Calculations on the point defect Al_{Y} in cubic Y2O3 (#206) (Y site with 6 O ligands, mean bond length 2.28 Å, net spin moment 0 μB when the charge is 0 and 1 μB when it is -1) with HISS (remark: from an extrapolated curve; such values missed their lab check) yield a relaxation energy (charge -1, from the geometry of charge 0) of 1.14 eV and a Huang Rhys factor (charge -1, from the geometry of charge 0) of 29.

With HISS, we obtain for the point defect Rh_{Hf} in ordered Hf0.5Zr0.5O2 (#7) (spin magnetic moments of 2 and 1 μB in charge states +1 and 0, respectively) (remark: such values missed their lab check) a relaxation energy (charge +1, from the geometry of charge 0) of 1.03 eV, a Huang Rhys factor (charge +1, from the geometry of charge 0) of 30, an effective phonon energy (charge +1, along the +1/0 configuration coordinate) of 28 meV, a relaxation energy (charge 0, from the geometry of charge +1) of 1.11 eV, a Huang Rhys factor (charge 0, from the geometry of charge +1) of 32 and an effective phonon energy (charge 0, along the +1/0 configuration coordinate) of 29 meV.

With HSE06, we obtain for the point defect Pt_{Al} in α-Al2O3 (spin magnetic moments of 1 and 0 μB in charge states -4 and -5, respectively) (remark: it has rearranged away from the named sites; one charge is never the lowest (negative U); the same atoms are lower as another defect; an unsure charge correction; such values missed their lab check) a relaxation energy (charge -4, from the geometry of charge -5) of 1.89 eV and a relaxation energy (charge -5, from the geometry of charge -4) of 2.28 eV.

Calculations on the point defect H_{i} in MgO (spin magnetic moments of 0 and 1 μB in charge states +1 and 0, respectively) with HSE06 (remark: one charge is never the lowest (negative U); such values missed their lab check) yield a relaxation energy (charge +1, from the geometry of charge 0) of 3.93 eV.